Calculated properties

| Crystal | Space group | Case | Functional | Remark | Result |
|---|---|---|---|---|---|
| H interstitial near the Si(001) interface with Si2N2O | - | bonded to 2 Si (charge +1) or 1 Si (charge -1), 8.4 Å into Si from interface 1 | HSE06 hybrid DFT | one site in one model; a metastable level; this method missed its lab check | transition level above valence band of amorphous Si2N2O (0/-1) 2.17 eV; transition level below conduction band of amorphous Si2N2O (0/-1) 2.84 eV |
| a-In-Ga-O (cation ratio In:Ga = 2:1) | - | O atom (bonded to 3 In and 1 Ga; 3.82 Å from the defect) at an O vacancy (charge 0; the missing O was bonded to 3 In; nearest metals In at 1.7 Å, In at 2.0 Å, In at 2.2 Å, In at 3.2 Å and In at 3.3 Å) | HSE06 on r²SCAN geometries | such values missed their lab check; a learned potential made the glass | quadrupole coupling C_Q of ¹⁷O 2.01 MHz |
| gaseous YMe3 | - | name: trimethylyttrium | binary-encounter-Bethe (BEB) theory on G0W0 levels//ωB97X-D3(BJ) | not checked against measurements | total electron-impact ionization cross section at 70 eV 16.4 Å²; total electron-impact ionization cross section at 100 eV 15.5 Å²; total electron-impact ionization cross section at 200 eV 11.9 Å²; total electron-impact ionization cross section at 500 eV 6.78 Å²; total electron-impact ionization cross section at 1000 eV 4.07 Å² |
| nitrogen on the oxygen site near the interface of a-SiO2 on a-InGaZnO4 | - | distance to interface 1 = 0.3 Å, in a-SiO2, nearest neighbors 1 × In, 1 × Si, 1 × Zn | HSE06 hybrid DFT | one site in one model; a metastable level; includes a wider rearrangement of the stack; not converged with the cell's size; this method missed its lab check; includes rebonding | vertical level above valence band of amorphous InGaZnO4 (charge +2 to +3) -0.10 eV; relaxation energy after the vertical transition (charge +2 to +3) 2.12 eV; mass-weighted displacement ΔQ between the charge states (+3/+2) 22.1 amu^½ Å |
| free-standing (100) slab of polar orthorhombic (Pca21) ZrO2 with 6 cation layers | - | polar axis along c, 1 O replaced by NH on each surface per 26 Å² cell | HSE06 on r²SCAN+rVV10 geometries | not checked against measurements; the bare film is only metastable; sensitive to the arrangement of H | change in ionisation energy from the bare film (from the bulk band edge, mean of both faces) -1.02 eV |
| outward S diffusion at TiSi(210) (Si/Ti termination) | - | axes b < c < a, 1.0 S atoms/nm², from its most stable site 2.15 to 4.3 Å deep to that up to 2.15 Å deep | r²SCAN+rVV10 on rescaled rev-vdW-DF2 geometries | not checked against measurements; metastable, as a structure with a displaced host atom lies over 1 eV lower; the saddle leads to a state with a displaced host atom; not the effective barrier, as the route passes a lower minimum that would trap the atom | energy of the saddle point relative to the starting site (without zero-point energy) 0.71 eV |
| a 6-atom Ti cluster on bare Si(100), with buckled dimers (p(2×2)) | - | lowest form found, unreacted with the surface | GGA-PBEsol | the same calculation in r2SCAN+rVV10 missed its lab check; an atom lies within the surface; the intact adatom is only metastable; a larger cell may hold a lower, longer shape; rests on an intact structure that is metastable against reacting with the surface; a cluster fell apart in this method; the flat form isn't level | binding energy per atom against isolated adatoms (positive if bound) -0.10 eV; energy to detach one atom as an isolated adatom 0.06 eV |
| wet chemical oxidation of the Si-Si bond of Si(SiH3)(OH)2-SiH3 (Si cluster model) with aqueous H2SO5 | - | one-step oxidation mechanism, with 3 additional explicit waters, etchant as a preformed complex at 1 M | ωB97M-V/SMD//B3LYP-D4 | this method missed its lab check | Gibbs energy of the transition state relative to the separated reactants (2 Si-O bonds form, Si-Si breaks, O-O breaks and 2 H transfers, 25 °C) 93.6 kJ/mol |
| β-Si3N4(0001) surface with 6.0 NH2 and 6.0 NH groups per nm² | - | N atom (in C8H20N3W; bonded to 2 H and W) of the adsorbed product of the step N-W(NtBu)2(NMe2)* + NH3 → N-W(NtBu)2(NH2)* + HNMe2 (earlier: W(NtBu)2(NMe2)2 binds at N-H and loses NMe2 as HNMe2), θ = 0.67 nm⁻² | r²SCAN+rVV10 | the product may have lower forms | bond length N-H 1.01 Å; bond length N-W 1.96 Å; height above the adsorbate-free surface's top heavy atom 2.4 Å |
| interstitial O near the interface of Al2SiO5 on GaN(0001) | - | 3.1 Å into the amorphous Al2SiO5 from interface 2, the N face, (000-1), of GaN against Al2SiO5, bonded to 1 Al + 1 O at charge +1, bonded to 1 Al + 1 Si at charge -2 | TASK | one site in one model; one charge is only metastable; the glass itself may hold the carrier; the same calculation in HSE06 missed its lab check | transition level above valence band of GaN (+1/0) -0.45 eV |
| orthorhombic zirconium disilicide | #63 | He hopping between interstitial positions, along the [001] axis of maximum diffusivity | r²SCAN + harmonic transition-state theory | not checked against measurements; most of the impurity would be trapped at vacancies, so a measured diffusivity would be lower; reaching this path from the most stable site may cost more | log10 of the diffusivity in m²/s (100 °C) -21.9; log10 of the diffusivity in m²/s (400 °C) -14.9; log10 of the diffusivity in m²/s (800 °C) -11.4; activation energy of diffusion (Arrhenius slope at 400 °C) 1.20 eV; log10 of the diffusion prefactor D0 in m²/s (400 °C) -5.9 |
| Al3Sc | Pm-3m | Br trapped at a vacancy of Al, Br next to 4 Sc and 8 Al | r2SCAN meta-GGA | not checked against measurements | binding energy of interstitial Br to the vacancy (positive if they attract, without zero-point energy) 3.68 eV; binding energy of interstitial Br to the vacancy (positive if they attract, with zero-point energy) 3.69 eV |
| HZO | #7 | defect pair of Ga at the Hf position and Si at the Hf position, ordered alloy, ground-state structure in each charge state | r2SCAN meta-GGA | not checked against measurements | lowest principal value of the elastic dipole (positive if it expands the crystal) (charge -1, Fermi level at the valence band top) -8.2 eV; middle principal value of the elastic dipole (positive if it expands the crystal) (charge -1, Fermi level at the valence band top) 8.7 eV; highest principal value of the elastic dipole (positive if it expands the crystal) (charge -1, Fermi level at the valence band top) 13.5 eV |
| diffusion of N along the (10-12)[1-210] symmetric tilt GB in hcp Ru | - | - | RPBE | the same calculation in r2SCAN missed its lab check | activation energy including any defect formation (along [1-210]) 0.68 eV; activation energy including any defect formation (along [10-1-1]) 1.76 eV; activation energy in the easiest direction minus the bulk's -0.20 eV; activation energy in the easiest direction minus the bulk's, plus the segregation energy -1.17 eV |
| the aqueous cleavage of the Si-O bond of Si(OH)F2-OH by H3PO4 with H3O⁺ | - | 3 further explicit waters, etchant at 1 mol/L, its parts already together, associative path | ωB97M-V/C-PCM//B3LYP-D4 | this method missed its lab check | Gibbs energy barrier at 25 °C (largest rise from the reactants or any minimum reached first) 55.1 kJ/mol; log10 of the Eyring rate per bond in s⁻¹ (25 °C, 1 mol/L of preassociated etchant) 3.1 |
| gas-phase dissociative ionization e⁻ + GaF3(OMe2) → GaF2(OMe2) + F⁺ + 2 e⁻ | - | - | CCSD(T)//ωB97X-D3(BJ) | not checked against measurements | thermochemical threshold energy at 0 K 23.05 eV |
| amorphous In-Ga-Zn oxide (In:Ga:Zn = 2:1:2) | - | O atom (bonded to 4 In at 2.12 to 2.53 Å), defect-free, quenched sample 7 | r2SCAN meta-GGA | such values missed their lab check; a learned potential made the glass | quadrupole coupling C_Q of ¹⁷O -3.66 MHz; field-gradient asymmetry η 0.40 |
| adsorbed H atom on the Al-terminated RuAl(100) surface precovered with 6.5 CH3/nm² | - | surface cell area 1.07 nm² | optB88-vdW//rev-vdW-DF2 | the same calculation in rev-vdW-DF2 missed its lab check on clean surfaces | formation energy (against H2(g)) -0.31 eV; change in adsorption energy from the clean surface (positive if weaker) -0.06 eV |
| Mo3Si | Pm-3n | Cr on Si's site | RPBE on r²SCAN geometries | - | magnetic moment of Cr 1.69 μB |
| aqueous conversion of [La(H2PO4)2(H2O)7]⁺ (tricapped trigonal prismatic, singlet, ligand bound by 2 phosphoryl O, protonated at phosphoryl O ×4) to [La(H2PO4)2(H2O)6]⁺ (square antiprismatic, singlet, ligand bound by 2 phosphoryl O, protonated at phosphoryl O ×4) | - | balanced by liquid water; ligand, in any protonation state: phosphate | LC-ωPBE-D3(BJ)/SMD//B3LYP-D4 with no outer waters | not checked against measurements | standard Gibbs energy change at 25 °C -13.9 kJ/mol |
| amorphous oxide with a metal composition of In:Ga:Zn = 5:1:3 | - | nearest metal to an H on metal at an O vacancy holding one H (charge +1) | HSE06 ΔSCF on r²SCAN geometries | not checked against measurements; a learned potential made the glass; without the cell's charged background, about 0.2 eV higher per unit of positive charge; some sites include a lasting rearrangement of the glass | core-level Zn 2p binding-energy shift (relative to its element's mean in the defect-free film, mean over 6 sites where that is Zn) 0.56 eV; core-level Zn 2p binding-energy shift (relative to its element's mean in the defect-free film, lowest of 6 sites where that is Zn) 0.35 eV; core-level Zn 2p binding-energy shift (relative to its element's mean in the defect-free film, highest of 6 sites where that is Zn) 0.83 eV |
| a shorted capacitor of wurtzite Al0.67Sc0.33N (0001) between Ti-ended TiN(111) electrodes | - | 8 cation planes thick, ordered alloy with zigzag chains of the rarer cation, rock-salt TiN strained to fit the film, abrupt single-domain model, polarized from bottom to top, with one added H atom in the layer of cation plane 2 from the bottom, one per 55 Å², neutral cell, planes counted from the interface that the polarization points away from | r²SCAN+rVV10 | not checked against measurements; the electrode is strained by up to 5.6% | out-of-plane polar cation-anion offset in cation plane 1 0.55 Å; out-of-plane polar cation-anion offset in cation plane 2 0.53 Å; out-of-plane polar cation-anion offset in cation plane 3 0.55 Å; out-of-plane polar cation-anion offset in cation plane 4 0.55 Å; out-of-plane polar cation-anion offset in cation plane 5 0.55 Å; out-of-plane polar cation-anion offset in cation plane 6 0.55 Å |
| C | Fd-3m | Mg on C's site next to interstitial H, in its lowest form at each charge | DD-r²SCAN | - | lowest principal value of the elastic dipole (positive if it expands the crystal) (charge -1, Fermi level at the valence band top) 26.1 eV; middle principal value of the elastic dipole (positive if it expands the crystal) (charge -1, Fermi level at the valence band top) 43.5 eV; highest principal value of the elastic dipole (positive if it expands the crystal) (charge -1, Fermi level at the valence band top) 45.5 eV |
| clean anatase TiO2(101) | - | surface O atom (bonded to 3 Ti, and to Ti of the adsorbate; 0.5 Å below the adsorbate-free surface's top heavy atom) beside the adsorbed product of the step Ti(OiPr)4 → Ti(OiPr)3* + OiPr*, θ = 0.86 nm⁻² | r²SCAN on r²SCAN+rVV10 geometries | the product may have lower forms | Bader charge of O (ground state) -1.26 e; Bader charge of O (with the core hole, counting its charge) -0.81 e |
| Si on Hf's site near the interface of monoclinic HfO2(001) on amorphous SiO2 | - | 0.4 Å into monoclinic HfO2 from interface 2, site bonded to 7 O | r2SCAN meta-GGA | one site in one model; shallow levels aren't counted; includes a wider rearrangement of the stack | stable charge with the Fermi level at the VBM of monoclinic HfO2 2 e; stable charge with the Fermi level at the CBM of monoclinic HfO2 -2 e |
| amorphous In2O3 | - | O atom (of a hydroxyl; neighbours In at 2.14 Å (which has 5 O), In at 2.28 Å (5 O), In at 2.34 Å (6 O); H at 1.027 Å; 1.03 Å from the defect) at interstitial H (charge +1; as a hydroxyl; nearest metals In at 2.6 Å, In at 2.7 Å, In at 2.7 Å, In at 2.9 Å and In at 2.9 Å), 1 eV broadening, energy scale calibrated to ZnO's measured peak | r²SCAN with half a core hole | such values missed their lab check; a learned potential made the glass | onset of the O K-edge absorption (where the cross-section reaches 0.25 Mb) 532.98 eV; centroid of the O K-edge absorption (over 528 to 548 eV) 539.89 eV; peak energy of the O K-edge absorption (1st of 2 peaks) 534.7 eV; peak energy of the O K-edge absorption (2nd of 2 peaks) 541.5 eV |
| cubic silver | #225 | pure shear stress on the (111) plane in the [-1-12] direction | r2SCAN meta-GGA | past the first instability in r2SCAN | strain energy (at 14% shear strain) 25.9 meV/atom; strain energy (at 17.5% shear strain) 40.5 meV/atom; strain energy (at 21% shear strain) 56.9 meV/atom; strain energy (at 24.5% shear strain) 74.3 meV/atom; strain energy (at 28% shear strain) 91.6 meV/atom; strain energy (at 31.5% shear strain) 108.1 meV/atom |
| α-quartz silica | #154 | defect pair of N at the O position and S at the O position, lowest formation energy configuration for each q | r2SCAN meta-GGA | its two charges lie on unlike sites or axes; not checked against measurements | transition level above valence band (0/-1) 2.92 eV; pressure coefficient of the transition level's height above the valence band (0/-1) 26 meV/GPa; pressure coefficient of the transition level's depth below the conduction band (0/-1) 67 meV/GPa |
| ferroelectric orthorhombic hafnium oxide | - | defect pair of a native O interstitial and a native O interstitial, charge -1, spin 1/2, about C1 symmetry, nucleus: O with 1 O at 2.01 Å and 3 Hf at 2.05 to 2.47 Å, part of the defect and with the most spin | r²SCAN on HSE06 geometries | this charge is never the stable one; the electron may be partly the host's own | quadrupole coupling eQVzz/h of ¹⁷O -7.51 MHz; net spin on the atom (in its Voronoi cell) 0.517 electrons |
| uncovered (110) face of tantalum | - | C atom (bonded to H, 2 C and O) of intact adsorbed iPrOH, θ = 0.81 nm⁻² | PBEsol ΔSCF on r²SCAN+rVV10 geometries | at best metastable, as a reacted form is lower | core-level C 1s binding energy (from the Fermi level, calibrated to one measured line) 286.60 eV |
| the gas-phase ion-pair formation e⁻ + GaH2(NMe2) → GaH2⁻ + NMe2⁺ (rearranged) + e⁻ | - | - | B2GP-PLYP-D3(BJ)//ωB97X-D3(BJ) | not checked against measurements | thermochemical threshold energy at 0 K 8.18 eV |
| first transition state in the aqueous cleavage of the Si-N bond of Si(OSiH3)(NH2)2-NHSiH3 (a cluster model of silicon oxynitride) by HF with H3PO4 | - | 3 further explicit waters, etchant at 1 mol/L, its parts already together, associative path; at this point: Si-F forms | B3LYP-D4/C-PCM | - | Si-N distance (bond to the leaving group) 1.701 Å; magnitude of the imaginary frequency 102 cm-1; Si-F distance (forming bond) 2.422 Å; angle between the forming bond and the bond to the leaving group 79 degrees |